Simulation summary

* CuN2I (space group Pmn21): DFT-r2SCAN density 3.51 g/cm³, energy relative to competing phases 19 meV atom⁻¹, cohesive energy (E_coh) 3.78 eV/atom
* V2TcSi (space group P4_2/mmc): DFT-r2SCAN density 7.31 g/cm³, energy relative to competing phases 58 meV atom⁻¹, cohesive energy (E_coh) 5.67 eV/atom, total density of states (TDOS) at EF 0.56 per eV per atom
* AgIrTe2 (space group Fd-3m): DFT-r2SCAN density 10.00 g/cm³, energy relative to competing phases 189 meV atom⁻¹, cohesive energy (E_coh) 3.70 eV/atom, total density of states (TDOS) at EF 0.41 per eV per atom
* cervantite (SbO2): DFT-r2SCAN density 6.52 g/cm³, energy relative to competing phases -83 meV atom⁻¹, cohesive energy (E_coh) 4.24 eV/atom [experiment: density = 6.64 g/cm³ (cervantite, synthetic); SbO2 (phase not stated): cohesive energy = 4.1853 eV per atom (0 K)]
* YbBi2O4Cl (space group P4/mmm): DFT-r2SCAN density 8.71 g/cm³, energy relative to competing phases -77 meV atom⁻¹, cohesive energy (E_coh) 4.51 eV/atom
* RbBr3 (space group P4/mmm): r2SCAN+rVV10 density 3.33 g/cm³, cohesive energy (E_coh) 2.30 eV/atom
* wolframite-type GaTaO4: DFT-PBE density 7.94 g/cm³, energy relative to competing phases 17 meV atom⁻¹, cohesive energy (E_coh) 6.28 eV/atom
* BaCu5Al2Ge (space group Cmcm): DFT-r2SCAN density 6.20 g/cm³, energy relative to competing phases 170 meV atom⁻¹, cohesive energy (E_coh) 3.78 eV/atom, total density of states (TDOS) at EF 0.41 per eV per atom
* LaZrF7 (space group Pmmn): r2SCAN+rVV10 density 4.74 g/cm³, cohesive energy (E_coh) 6.02 eV/atom
* NaTiSe2 (space group R-3m): r2SCAN+rVV10 density 4.55 g/cm³, energy relative to competing phases -44 meV atom⁻¹, cohesive energy (E_coh) 4.26 eV/atom, total density of states (TDOS) at EF 0.27 per eV per atom
* PdS6Br2 (space group P-1): rev-vdW-DF2 density 3.59 g/cm³, energy relative to competing phases 15 meV atom⁻¹
* NaTiCl4 (space group Fmmm): DFT-r2SCAN density 2.25 g/cm³, energy relative to competing phases 46 meV atom⁻¹, cohesive energy (E_coh) 3.76 eV/atom